Computed values

| compound | space group | case | theory | remark | result |
|---|---|---|---|---|---|
| PdPb2 | I4/mcm | Sn-for-Pb substitution, 1 in 16 | DFT (PBE) | - | density of states within about 0.4 eV of the Fermi level 0.489 states/eV per atom |
| Eu2SeS | P4/mmm | - | PW91 | doubtful | density of states within about 0.4 eV of the Fermi level 0.829 states/eV per atom; spin polarisation near the Fermi level 80.80 % |
| ordered W0.5Mo0.5N | P3m1 | - | revPBE | - | density of states within about 0.4 eV of the Fermi level 0.397 states/eV per atom |
| ThPt2 | Fd-3m | Lu-for-Th substitution, 1 in 8 | WC | - | density of states within about 0.4 eV of the Fermi level 0.670 states/eV per atom |
| In2CO | P3m1 | N-for-O substitution, 1 in 9 | DFT (PBE) | - | density of states within about 0.4 eV of the Fermi level 0.178 states/eV per atom |
| TiCoSi | P31m | - | PBE+rVV10L | - | density of states within about 0.4 eV of the Fermi level 0.743 states/eV per atom |
| Co3Ni2Si10 | C2/m | Al-for-Si substitution (site 5 of 5), 1 in 30 | r2SCAN meta-GGA | - | density of states within about 0.4 eV of the Fermi level 0.209 states/eV per atom |
| elemental silver (Ag) | Fm-3m | neutral C in an interstitial position, 27-atom cell | DFT-LDA | doubtful | density of states within about 0.4 eV of the Fermi level 0.295 states/eV per atom |
| SnSi4C3Ge2 | Cm | - | DFT (PBEsol) | - | density of states within about 0.4 eV of the Fermi level 0.167 states/eV per atom |
| Hf5CN4 | I4/m | neutral N interstitial, 30-atom cell | PW91 | - | density of states within about 0.4 eV of the Fermi level 0.218 states/eV per atom |
| NbMo3S8 | Pmm2 | P substituting for S (site 3 of 4), 12.5% P | r²SCAN+D3(BJ) | doubtful | density of states within about 0.4 eV of the Fermi level 0.379 states/eV per atom |
| SrTiNi2Sb2 | R3m | - | DFT (PBEsol) | - | density of states within about 0.4 eV of the Fermi level 0.317 states/eV per atom |
| Co4AgPd3 | R-3m | - | DFT (PBE) | - | density of states within about 0.4 eV of the Fermi level 1.151 states/eV per atom; spin polarisation near the Fermi level -73.65 %; largest spin moment on one atom 1.877 μB |
| titanium diantimonide (TiSb2) | I4/mcm | Sn-for-Sb substitution, 1 in 16 | LAK | doubtful: the average over energy may be far from the value at the Fermi level itself, and can even change the other way | density of states within about 0.4 eV of the Fermi level 0.389 states/eV per atom |
| Hf3ZrN4 | Imm2 | Pb substituting for Hf (site 1 of 2), 16.7% Pb | DFT-LDA | - | density of states within about 0.4 eV of the Fermi level 0.286 states/eV per atom |
| Hf2V2GeSi | P4mm | neutral vanadium interstitial, 24-atom cell | revPBE | - | density of states within about 0.4 eV of the Fermi level 0.566 states/eV per atom |
| Be12Ti | C2/m | neutral Be vacancy (12-fold site), 26-atom cell | DFT-LDA | - | density of states within about 0.4 eV of the Fermi level 0.225 states/eV per atom |
| Sn6Ge3Si5 | P1 | Bi-for-Sn substitution (site 5 of 6), 1 in 12 | r²SCAN+rVV10 | doubtful | density of states within about 0.4 eV of the Fermi level 0.144 states/eV per atom |
| Mo6MnFeAl4 | I4mm | - | DFT-LDA | - | density of states within about 0.4 eV of the Fermi level 0.744 states/eV per atom; spin polarisation near the Fermi level 1.62 %; largest spin moment on one atom 0.693 μB |
| HfZr4C2N3 | Cm | P-for-C substitution (next to 2 Hf and 4 Zr), 1 in 6 | PW91 | - | density of states within about 0.4 eV of the Fermi level 0.269 states/eV per atom |
| rock-salt scandium mononitride | - | Zr-for-Sc substitution, 1 in 16 | DFT (PBE) | - | density of states within about 0.4 eV of the Fermi level 0.070 states/eV per atom |
| bilayer iridate Sr3Ir2O7 | Ccce | neutral H in an interstitial position, 48-atom cell | r²SCAN+rVV10 | - | density of states within about 0.4 eV of the Fermi level 0.441 states/eV per atom |
| TiTaSi4 | Amm2 | Ge substituting for Si (site 4 of 4), 12.5% Ge | DFT-LDA | - | density of states within about 0.4 eV of the Fermi level 0.449 states/eV per atom |
| α-TiAu | - | - | DFT (PBE) | - | density of states within about 0.4 eV of the Fermi level 0.621 states/eV per atom |
| NbSi3C4 | R3m | neutral Si vacancy (site 1 of 3), 32-atom cell | r2SCAN meta-GGA | doubtful: the average over energy may be far from the value at the Fermi level itself, and can even change the other way | density of states within about 0.4 eV of the Fermi level 0.319 states/eV per atom |
| TiVSiGe | Pmm2 | Ag-for-Ti substitution (next to 4 Ge, 2 Si and 6 Ti), 1 in 8 | r2SCAN meta-GGA | - | density of states within about 0.4 eV of the Fermi level 0.671 states/eV per atom |
| cubic tin monophosphide | - | - | DFT (PBE) | doubtful | density of states within about 0.4 eV of the Fermi level 0.330 states/eV per atom |
| ordered Ta0.375Nb0.625N | P3m1 | O-for-N substitution (site 1 of 8), 4.17% O | optB88-vdW | - | density of states within about 0.4 eV of the Fermi level 0.091 states/eV per atom |
| Zr6CN5 | C2/m | - | PW91 | - | density of states within about 0.4 eV of the Fermi level 0.293 states/eV per atom |
| Pt2Bi3Sb | R-3 | - | DFT (PBE) | - | density of states within about 0.4 eV of the Fermi level 0.319 states/eV per atom |
| mitrofanovite Pt3Te4 | - | neutral Pt vacancy (next to 6 Te), 28-atom cell | DFT (PBEsol) | - | density of states within about 0.4 eV of the Fermi level 0.482 states/eV per atom |
| Si2CGe | P-4m2 | Bi-for-Ge substitution, 1 in 8 | DFT (PBE) | - | density of states within about 0.4 eV of the Fermi level 0.256 states/eV per atom |